First-principles data

At the WC level, hexagonal Cu3Sn (0001) (space group No. 194) (4.3 Å thin film) shows an electron work function of 4.46 eV. According to PBE, orthorhombic PdNiGe2 (100) (space group No. 31) (5.3 Å thin film) has an electron work function of 4.31 eV. According to PBEsol, orthorhombic HfTiSi4 (110) (space group No. 22) (8.5 Å thin film) has an electron work function of 4.17 eV. According to r2SCAN, trigonal Nb3VC2 (11-20) (space group No. 156) (6.2 Å thin film) has an electron work function of 3.28 eV. According to PBEsol, the (010) surface of VMoGe4 (space group P21/m) (6.9 Å film) has an electron work function of 4.61 eV. According to r2SCAN, the (010) surface of PtPd5Si3 (space group Amm2) (5.6 Å film) has an electron work function of 4.70 eV. At the PBEsol level, Mg substituting for Sb (site 1 of 2) in a sheet of GeSb2Te4 (1 in 8) (remark: doubtful) shows an electron work function of 4.72 eV. At the PBE level, hexagonal BiCu (11-20) (space group No. 194) (8.8 Å thin film) shows an electron work function of 4.18 eV. At the AM05 level, tetragonal WSi2 (001) (3.9 Å thin film) shows an electron work function of 4.44 eV. Measurements on WSi2 (I4/mmm) find a work function of 4.62 eV. At the PBEsol level, hexagonal AuAg3 (0001) (space group No. 194) (7.1 Å thin film) shows an electron work function of 4.76 eV. According to PBEsol, Y_Zr (site 1 of 2) in a sheet of HfZr2TaS8 (substituted fraction x = 1/4) has an electron work function of 5.35 eV. At the PBEsol+D3 level, a (111) film of In (about 10 Å thick, with Pb for the outermost In) shows an electron work function of 3.64 eV. At the WC level, hexagonal MoP (11-20) (space group No. 187) (4.8 Å thin film) shows an electron work function of 4.78 eV. According to PBEsol, tetragonal Ta2NbC3 (001) (space group No. 139) (20.2 Å thin film) has an electron work function of 3.76 eV. At the PBE level, hexagonal close-packed Ni (0001) (6.1 Å thin film) shows an electron work function of 5.11 eV. When Ni (Fm-3m) is measured, the work function is 5.04 eV. According to PBE+D3, the (111) surface of Au (space group Im-3m) (13.1 Å film) has an electron work function of 4.93 eV. As measured, Au (Fm-3m) has a work function of 5.3 eV (single crystal, (111) face).